DFT results

amorphous LaAlO3, reaction La-O + H2 → La-H + H-O of one molecule with one La-O bond, at one 2.64 Å bond picked as typical, with the attacked La bonded to 7 O, and the leaving O to 2 Al and 1 La at angles of 92° and 113° to the bond
functional: PBE0-D3(BJ) on r2SCAN+rVV10 geometries
remark: a learned potential made the glass
calculated Eg(Γ) before the molecule arrives: 5.87 eV
calculated band gap Eg of the simulation cell (Γ point, pre-reactive complex): 5.91 eV

glassy phosphosilicate network of composition Si32P4O74 with 0.125 P atoms per Si, reaction P-O + CH3OH → P-OCH3 + H-O of one molecule with one P-O bond, one typical bond, r = 1.58 Å, θ(P–O–P) = 132°, nearest neighbors of attacked P: 4 O, of leaving O: 2 P
functional: PBE0-D3(BJ) on r2SCAN+rVV10 geometries
remark: the glass is a bond-switching model; the highest of 2 saddles; the H passes by way of another atom
calculated electronic gap of the cell at k = 0 in the transition state (TS): 6.77 eV

vitreous ZnSnO3, reaction Zn-O + NH3 → Zn-NH2 + H-O of one molecule with one Zn-O bond, one reaction site chosen for a low transition state: 1.92 Å bond, attacked Zn 4-fold coordinated by O, leaving O linked to 2 Zn and 1 Sn, making angles of 123° and 125° with the bond
functional: PBE0-D3(BJ) on r2SCAN+rVV10 geometries
remark: a learned potential made the glass; the attacked bond doesn't fully break
calculated electronic gap of the cell at k = 0 in the transition state (TS): 3.07 eV
calculated HOMO–LUMO gap of the product cell at Γ: 3.04 eV

amorphous La2Si2O7, reaction Si-O + HBr → Si-Br + H-O of one molecule with one Si-O bond, at one 1.66 Å bond picked for a low transition state, with the attacked Si bonded to 4 O, and the leaving O to 2 Si at an angle of 123° to the bond
functional: r2SCAN+rVV10
remark: a learned potential made the glass
calculated Eg(Γ) before the molecule arrives: 4.90 eV
calculated HOMO–LUMO gap of the product cell at Γ: 4.66 eV

vitreous SrTiO3, reaction Sr-O + HCl → Sr-Cl + H-O of one molecule with one Sr-O bond, single typical site, bond length 2.48 Å, first shell of target Sr: 6 O, of leaving O: 1 Ti and 3 Sr, angles to the bond at O: 99°, 110°, 149°
functional: PBE0-D3(BJ) on r2SCAN+rVV10 geometries
remark: a learned potential made the glass
calculated Eg(Γ) before the molecule arrives: 5.25 eV

amorphous Nb2O5, reaction Nb-O + HBr → Nb-Br + H-O of one molecule with one Nb-O bond, at one 3.39 Å bond picked for a low transition state, with the attacked Nb bonded to 5 O, and the leaving O to 2 Nb at angles of 113° and 134° to the bond
functional: r2SCAN+rVV10
remark: a learned potential made the glass
calculated Eg(Γ) before the molecule arrives: 3.24 eV

vitreous Zr2Al2O7, reaction Zr-O + HCl → Zr-Cl + H-O of one molecule with one Zr-O bond, one Zr–O bond (2.06 Å, chosen for a low saddle-point energy), Zr under attack 7-fold coordinated by O, leaving O shared by 1 Al and 2 Zr at 101° and 137° to the bond
functional: PBE0-D3(BJ) on r2SCAN+rVV10 geometries
remark: a learned potential made the glass
calculated Eg(Γ) before the molecule arrives: 5.81 eV

vitreous InGaZnO4, reaction Ga-O + NH3 → Ga-NH2 + H-O of one molecule with one Ga-O bond, at a representative 1.84 Å Ga–O bond, with the attacked Ga coordinated by 4 O, and the leaving O by 2 Ga and 1 Zn at 118° and 122° to that bond
functional: PBE0-D3(BJ) on r2SCAN+rVV10 geometries
remark: a learned potential made the glass; the attacked bond doesn't fully break
calculated electronic gap of the cell at k = 0 in the transition state (TS): 2.79 eV
calculated HOMO–LUMO gap of the product cell at Γ: 2.77 eV

amorphous Si4O5N2, reaction Si-N + HCl → Si-Cl + H-N of one molecule with one Si-N bond, at one 1.73 Å bond picked as typical, with the attacked Si bonded to 2 O and 2 N, and the leaving N to 3 Si at angles of 123° and 125° to the bond
functional: PBE0-D3(BJ) on r2SCAN+rVV10 geometries
remark: a learned potential made the glass; the attacked bond doesn't fully break
calculated HOMO–LUMO gap of the product cell at Γ: 6.06 eV

vitreous Hf2Si2O5N2, reaction Hf-O + HCl → Hf-Cl + H-O of one molecule with one Hf-O bond, for one typical 2.33 Å bond joining the target Hf (neighbors: 5 O, 3 N) to the leaving O (neighbors: 1 Si, 2 Hf, angles to this bond 92° and 100°)
functional: PBE0-D3(BJ) on r2SCAN+rVV10 geometries
remark: a learned potential made the glass
calculated Eg(Γ) before the molecule arrives: 5.32 eV